compound, symmetry, case, method, remark, result
ordered GeS0.5Se0.5, -, "nanosheet, +2% equibiaxial in-plane strain", rev-vdW-DF2, -, E(ε) − E(0) 5.416 meV/atom; mean normal membrane stress (tension positive) 1.028 N/m
GeSe, -, "nanosheet, uniaxial Δa/a0 = +2.4%, with a the shortest lattice vector", PET-OMAD-S (machine-learned potential), -, "E(ε) − E(0) 1.899 meV/atom; in-plane uniaxial stress (+ tensile, − compressive) 0.638 N/m"
ordered Sn0.5Ge0.125Si0.375, Pm, "-3% uniaxial deformation along [010], cell otherwise fixed", PET-OMAD-S (machine-learned potential), -, "E(ε) − E(0) 6.964 meV/atom; uniaxial stress (+ tensile, − compressive) -2.791 GPa"
ReAl6, Cmcm, +1.6% axial strain in the [100] direction, PET-OMAD-S (machine-learned potential), -, "E(ε) − E(0) 2.242 meV/atom; uniaxial stress (+ tensile, − compressive) 2.757 GPa"
LaAlSi, I41md, +2.4% biaxial strain in the (001) plane, DFT-LDA, doubtful, E(ε) − E(0) 11.20 meV/atom
Cu2FeSnS4, Fmm2, +3% (100) biaxial strain, PET-OMat-S (machine-learned potential), -, E(ε) − E(0) 12.94 meV/atom; average in-plane stress (tensile positive) 3.344 GPa
Ni4SiGe3, Pmn21, "+3% uniaxial strain along [001], other dimensions held", r2SCAN meta-GGA, doubtful, E(ε) − E(0) 6.981 meV/atom
NaSn2As2, R-3m, "+1% biaxial strain in the (0001) plane, other dimensions held", PET-OMat-S (machine-learned potential), -, E(ε) − E(0) 1.745 meV/atom; average in-plane stress (tensile positive) 1.030 GPa
KLaSn2O6, P4/mmm, applied [110]–[001] shear of +2.25%, MACE-MPA-0+D3(BJ) (machine-learned potential), -, E(ε) − E(0) 1.597 meV/atom; shearing stress (τ) 1.681 GPa
InB2AlP4, Amm2, +2% axial strain in the [001] direction, DFT (PBEsol), -, "E(ε) − E(0) 3.624 meV/atom; uniaxial stress (+ tensile, − compressive) 3.571 GPa"
Bi4PO4Cl, C2/m, "-3% (001) biaxial strain, out-of-plane dimension fixed", MACE-MPA-0 (machine-learned potential), -, E(ε) − E(0) 16.46 meV/atom; average in-plane stress (tensile positive) -4.712 GPa
Ba2ZrTiO6, Fm-3m, +3% (001) biaxial strain, PET-OMAD-S+D3(BJ) (machine-learned potential), -, E(ε) − E(0) 24.18 meV/atom; average in-plane stress (tensile positive) 9.209 GPa